First-principles data

| Formula | System | Method | Remark | Reverse activation energy relative to the separately adsorbed products [eV] | TS energy vs. gas-phase reactant [eV] |
|---|---|---|---|---|---|
| the reaction AlH(CH3)2* → Al(CH3)2* + H* on Al/Rh-terminated RhAl(110) precovered with 5.9 Cl per nm² | 1.01 nm² cell | r2SCAN+rVV10//rev-vdW-DF2 | the same calculation in rev-vdW-DF2 missed its lab check on clean surfaces' barriers; the layer rearranges into a higher form than its reference, and a lower one may exist | 0.24 | -2.49 |